PET-MAD-S 1.6+D3(BJ) (machine-learned potential) gives Ba₂SrCaS₄ (space group P2/m) an arithmetic mean of the Voigt and Reuss shear moduli of 32.76 GPa, a Young's modulus E in the Hill approximation of 81.24 GPa, a polycrystalline Poisson's ratio ν (Hill average) of 0.240, a v_L (polycrystal) of 4.991 km s⁻¹, a S-wave velocity of the polycrystalline material of 2.919 km s⁻¹ and a Debye temperature Θ_D from the average sound velocity of 315.0 K.
rVV10 predicts that C₂H₈Cl₂N₄Te₂Zn (space group P-1) has an arithmetic mean of the Voigt and Reuss shear moduli of 5.00 GPa, a Young's modulus E in the Hill approximation of 13.10 GPa and a polycrystalline Poisson's ratio ν (Hill average) of 0.311.
PET-OMat-S (machine-learned potential) predicts that LaRhPdSbAs (space group P4/nmm) has an arithmetic mean of the Voigt and Reuss shear moduli of 33.98 GPa, a Young's modulus E in the Hill approximation of 92.32 GPa, a C11 of 160.6 GPa, a C12 of 72.28 GPa, a C13 of 87.05 GPa and a C33 of 166.1 GPa.
PET-OMat-S (machine-learned potential) predicts that GaAl2As3 (space group P3m1) has an arithmetic mean of the Voigt and Reuss shear moduli of 39.65 GPa, a Young's modulus E in the Hill approximation of 98.65 GPa, a polycrystalline Poisson's ratio ν (Hill average) of 0.244, an estimated Vickers hardness (empirical correlation) of 5.988 GPa, a v_L (polycrystal) of 5.356 km s⁻¹ and a S-wave velocity of the polycrystalline material of 3.117 km s⁻¹.
PET-MAD-S 1.6 (machine-learned potential) gives CsMg2Cd2As3 (space group Pmmm) an arithmetic mean of the Voigt and Reuss shear moduli of 20.55 GPa, a Young's modulus E in the Hill approximation of 50.71 GPa, a polycrystalline Poisson's ratio ν (Hill average) of 0.234, a v_L (polycrystal) of 3.511 km s⁻¹, a S-wave velocity of the polycrystalline material of 2.069 km s⁻¹ and a Debye temperature Θ_D from the average sound velocity of 226.7 K.
PET-MAD-S 1.6+D3(BJ) (machine-learned potential) predicts that Cs2NaGaBr6 (space group Fm-3m) has an arithmetic mean of the Voigt and Reuss shear moduli of 13.00 GPa, a Young's modulus E in the Hill approximation of 32.40 GPa, a C11 of 40.11 GPa, a C12 of 11.86 GPa, a C44 of 12.30 GPa and a polycrystalline Poisson's ratio ν (Hill average) of 0.246.
MACE-MPA-0 (machine-learned potential) predicts that W3AgO8 (space group C2/m) has an arithmetic mean of the Voigt and Reuss shear moduli of 4.92 GPa, a Young's modulus E in the Hill approximation of 12.92 GPa, a polycrystalline Poisson's ratio ν (Hill average) of 0.312, a v_L (polycrystal) of 2.128 km s⁻¹, a S-wave velocity of the polycrystalline material of 1.113 km s⁻¹ and a Debye temperature Θ_D from the average sound velocity of 123.0 K.
SevenNet-0 (machine-learned potential) predicts that Mg₂IrO₄ (space group P2/m) has an arithmetic mean of the Voigt and Reuss shear moduli of 60.10 GPa, a Young's modulus E in the Hill approximation of 155.0 GPa, a polycrystalline Poisson's ratio ν (Hill average) of 0.289, a v_L (polycrystal) of 5.542 km s⁻¹, a S-wave velocity of the polycrystalline material of 3.018 km s⁻¹ and a Debye temperature Θ_D from the average sound velocity of 451.2 K.
MACE-MPA-0 (machine-learned potential) gives Sr₃PbO₄ (space group Pm-3m) (in the Sr₃CaO₄ lattice) an arithmetic mean of the Voigt and Reuss shear moduli of 54.65 GPa, a Young's modulus E in the Hill approximation of 139.7 GPa, a C11 of 201.8 GPa, a C12 of 56.32 GPa, a C44 of 45.07 GPa and a polycrystalline Poisson's ratio ν (Hill average) of 0.278.
r2SCAN predicts that RbLiZnTe₂ (space group I-4m2) (in the KLiZnTe₂ lattice) has an arithmetic mean of the Voigt and Reuss shear moduli of 15.99 GPa, a Young's modulus E in the Hill approximation of 40.43 GPa, a C11 of 62.00 GPa, a C12 of 10.89 GPa and a C13 of 17.02 GPa.
PET-OMat-S (machine-learned potential) predicts that SrCaCu₂Al₆ (space group Amm2) has an arithmetic mean of the Voigt and Reuss shear moduli of 33.12 GPa, a Young's modulus E in the Hill approximation of 84.33 GPa, a polycrystalline Poisson's ratio ν (Hill average) of 0.273, a v_L (polycrystal) of 5.518 km s⁻¹, a S-wave velocity of the polycrystalline material of 3.082 km s⁻¹ and a Debye temperature Θ_D from the average sound velocity of 377.3 K.
MACE-MPA-0 (machine-learned potential) predicts that Sr₄PdCu₃ (space group Pmm2) has an arithmetic mean of the Voigt and Reuss shear moduli of 16.77 GPa, a Young's modulus E in the Hill approximation of 41.96 GPa, a polycrystalline Poisson's ratio ν (Hill average) of 0.251, a v_L (polycrystal) of 3.281 km s⁻¹, a S-wave velocity of the polycrystalline material of 1.891 km s⁻¹ and a Debye temperature Θ_D from the average sound velocity of 204.3 K.
PET-MAD-S 1.6 (machine-learned potential) predicts that Nb₆AlIn (space group Pm-3) has an arithmetic mean of the Voigt and Reuss shear moduli of 45.29 GPa, a Young's modulus E in the Hill approximation of 122.1 GPa, a C11 of 201.0 GPa, a C12 of 100.0 GPa, a C44 of 42.11 GPa and a polycrystalline Poisson's ratio ν (Hill average) of 0.348.
PBEsol gives CsInZnF₆ (space group P312) an arithmetic mean of the Voigt and Reuss shear moduli of 12.52 GPa, a Young's modulus E in the Hill approximation of 33.24 GPa, a C11 of 64.39 GPa, a C12 of 36.54 GPa and a C13 of 19.76 GPa.
PET-OMat-S (machine-learned potential) predicts that CoPt3 (space group P4/nmm) has an arithmetic mean of the Voigt and Reuss shear moduli of 65.02 GPa, a Young's modulus E in the Hill approximation of 177.7 GPa, a C11 of 363.2 GPa, a C12 of 127.2 GPa, a C13 of 186.6 GPa and a C33 of 268.8 GPa.
PET-OMat-S (machine-learned potential) predicts that HfWO₄ (space group C2/m) has an arithmetic mean of the Voigt and Reuss shear moduli of 45.23 GPa, a Young's modulus E in the Hill approximation of 124.2 GPa, a polycrystalline Poisson's ratio ν (Hill average) of 0.373, a v_L (polycrystal) of 5.279 km s⁻¹, a S-wave velocity of the polycrystalline material of 2.374 km s⁻¹ and a Debye temperature Θ_D from the average sound velocity of 325.4 K.
SevenNet-0 (machine-learned potential) predicts that Cr₃Cu (space group Cmmm) has an arithmetic mean of the Voigt and Reuss shear moduli of 43.16 GPa, a Young's modulus E in the Hill approximation of 120.0 GPa, a polycrystalline Poisson's ratio ν (Hill average) of 0.390, a v_L (polycrystal) of 5.517 km s⁻¹, a S-wave velocity of the polycrystalline material of 2.344 km s⁻¹ and a Debye temperature Θ_D from the average sound velocity of 348.5 K.
PET-OMat-S (machine-learned potential) gives HfFeAs (space group P-62m) (in the NbFeAs lattice) an arithmetic mean of the Voigt and Reuss shear moduli of 88.66 GPa, a Young's modulus E in the Hill approximation of 232.7 GPa, a C11 of 303.6 GPa, a C12 of 145.4 GPa, a C13 of 162.8 GPa and a C33 of 310.7 GPa.
PET-MAD-S 1.6 (machine-learned potential) gives Cu₂HgSiSe₂Te₂ (space group Ama2) an arithmetic mean of the Voigt and Reuss shear moduli of 21.45 GPa, a Young's modulus E in the Hill approximation of 57.04 GPa, a maximum zone-centre phonon frequency ω_max of the modelled cell of 360.2 cm⁻¹, a configurational energy (Fmm2 ordering taken as zero) of 35.80 meV atom⁻¹, a polycrystalline Poisson's ratio ν (Hill average) of 0.329 and a v_L (polycrystal) of 3.660 km s⁻¹.
LDA predicts that Pb₂CdS₃ (space group Immm) has an arithmetic mean of the Voigt and Reuss shear moduli of 31.41 GPa, a Young's modulus E in the Hill approximation of 82.07 GPa, a polycrystalline Poisson's ratio ν (Hill average) of 0.307, a v_L (polycrystal) of 3.867 km s⁻¹ and a S-wave velocity of the polycrystalline material of 2.042 km s⁻¹.
MACE-MPA-0 (machine-learned potential) predicts that LuYAsSb (space group R3m) has an arithmetic mean of the Voigt and Reuss shear moduli of 42.13 GPa, a Young's modulus E in the Hill approximation of 104.9 GPa, a C11 of 119.4 GPa, a C12 of 36.38 GPa, a C13 of 49.22 GPa and a C33 of 110.3 GPa.
PET-OMat-S (machine-learned potential) predicts that Ti₃Rh₆Fe₂Ir (space group C2/m) has an arithmetic mean of the Voigt and Reuss shear moduli of 87.04 GPa, a Young's modulus E in the Hill approximation of 221.7 GPa, a polycrystalline Poisson's ratio ν (Hill average) of 0.273, a v_L (polycrystal) of 5.149 km s⁻¹, a S-wave velocity of the polycrystalline material of 2.876 km s⁻¹ and a Debye temperature Θ_D from the average sound velocity of 395.5 K.
r2SCAN gives Na₄NpO₅ (space group I4/m) (remark: doubtful) an arithmetic mean of the Voigt and Reuss shear moduli of 39.62 GPa, a Young's modulus E in the Hill approximation of 96.28 GPa, a C11 of 72.75 GPa, a C12 of 30.87 GPa, a C13 of 41.00 GPa and a C33 of 183.4 GPa.
SevenNet-0+D3(BJ) (machine-learned potential) predicts that C32H26N2O4 (space group P-1) (remark: doubtful: it relaxed to a cell whose proportions differ from the given one's by over 8%) has an arithmetic mean of the Voigt and Reuss shear moduli of 5.65 GPa, a Young's modulus E in the Hill approximation of 15.34 GPa and a polycrystalline Poisson's ratio ν (Hill average) of 0.357.
MACE-MPA-0 (machine-learned potential) gives CaPdGe (space group P21/c) an arithmetic mean of the Voigt and Reuss shear moduli of 26.46 GPa, a Young's modulus E in the Hill approximation of 68.76 GPa, a polycrystalline Poisson's ratio ν (Hill average) of 0.299, a v_L (polycrystal) of 3.991 km s⁻¹, a S-wave velocity of the polycrystalline material of 2.135 km s⁻¹ and a Debye temperature Θ_D from the average sound velocity of 257.8 K.
PBEsol predicts that Y₂S₃ (yttrium sulfide) (space group P2₁/m) has an arithmetic mean of the Voigt and Reuss shear moduli of 29.27 GPa, a Young's modulus E in the Hill approximation of 76.27 GPa, a polycrystalline Poisson's ratio ν (Hill average) of 0.303, a v_L (polycrystal) of 5.211 km s⁻¹ and a S-wave velocity of the polycrystalline material of 2.772 km s⁻¹.
PET-OMat-S (machine-learned potential) gives Hf2RuGe2 (space group P4/mbm) an arithmetic mean of the Voigt and Reuss shear moduli of 81.39 GPa, a Young's modulus E in the Hill approximation of 207.9 GPa, a C11 of 255.1 GPa, a C12 of 154.3 GPa, a C13 of 95.59 GPa and a C33 of 218.4 GPa.
PBEsol gives Mg₃N₂ (magnesium nitride) (space group P6₃/mmc) an arithmetic mean of the Voigt and Reuss shear moduli of 73.69 GPa, a Young's modulus E in the Hill approximation of 181.6 GPa, a C11 of 211.2 GPa, a C12 of 94.27 GPa and a C13 of 48.88 GPa.
PET-MAD-S 1.6 (machine-learned potential) predicts that TaW2 (space group Fd-3m) has an arithmetic mean of the Voigt and Reuss shear moduli of 106.4 GPa, a Young's modulus E in the Hill approximation of 279.7 GPa, a C11 of 372.1 GPa, a C12 of 190.0 GPa, a C44 of 118.1 GPa and a polycrystalline Poisson's ratio ν (Hill average) of 0.314.
PET-MAD-S 1.6+D3(BJ) (machine-learned potential) gives CdB₂C₈N₈ (space group P-3m1) an arithmetic mean of the Voigt and Reuss shear moduli of 8.32 GPa, a Young's modulus E in the Hill approximation of 21.19 GPa, a C11 of 31.30 GPa, a C12 of 11.31 GPa, a C13 of 7.29 GPa and a C33 of 26.54 GPa.
PET-OMat-S (machine-learned potential) gives YPdAl5 (space group P4/mmm) an arithmetic mean of the Voigt and Reuss shear moduli of 55.39 GPa, a Young's modulus E in the Hill approximation of 136.8 GPa, a C11 of 174.3 GPa, a C12 of 22.42 GPa, a C13 of 55.38 GPa and a C33 of 161.5 GPa.
PET-OMat-S (machine-learned potential) predicts that IrCo2Ni (space group I4/mmm) has an arithmetic mean of the Voigt and Reuss shear moduli of 105.4 GPa, a Young's modulus E in the Hill approximation of 245.7 GPa, a C11 of 208.3 GPa, a C12 of 76.01 GPa, a C13 of 80.27 GPa and a C33 of 213.5 GPa.